compound; space group; case; theory; remark; result
Mo(321) with adsorbed CH3C(CH)O; -; -; rev-vdW-DF2; -; "shortest bond from adsorbate C to surface Mo 2.18 Å; shortest bond from adsorbate O to surface Mo 2.11 Å; C-H bond length within the adsorbate 1.10 Å; longest C-C bond length within the adsorbate 1.50 Å; C-O bond length within the adsorbate 1.39 Å"
amorphous InGaZnO4 with 6.9 OH per nm²; -; "surface Ga atom (bonded to 4 O; 4.7 Å below the adsorbate-free surface's top heavy atom) beside the adsorbed product of the step O-Mg(C5H5)* + H2O → O-Mg(OH)* + CpH (earlier: MgCp2 binds at O-H and loses Cp as CpH), coverage 0.86 per nm²"; r²SCAN ΔSCF on r²SCAN+rVV10 geometries; "its lab check passed, but had no case like this; one small patch, and a learned potential made the glass; the surface is metastable, as it has a lower form; the product may have lower forms"; "core-level Ga 2p3/2 binding-energy shift (relative to the substrate's own line) -0.22 eV; initial-state part of the Ga 2p3/2 shift (relative to the substrate's own line) -0.31 eV; final-state (screening) part of the Ga 2p3/2 shift (relative to the substrate's own line) 0.09 eV"
Ge; Fd-3m; in tension along [221], other stresses relaxed; RPBE; -; "true tensile stress (at 15% tensile strain) 10.4 GPa; true tensile stress (at 17.5% tensile strain) 10.9 GPa; true tensile stress (at 20% tensile strain) 11.0 GPa; true tensile stress (at 21.2% tensile strain) 10.9 GPa; true tensile stress (at 22.5% tensile strain) 10.2 GPa"
gas-phase reaction Ru(EtCp)(dmpd) → Ru(dmpd) + EtCp; -; dmpd: 2,4-dimethylpentadienyl; optB88-vdW//PBE0-D3(BJ); not checked against measurements; reaction enthalpy at 298 K 485.8 kJ/mol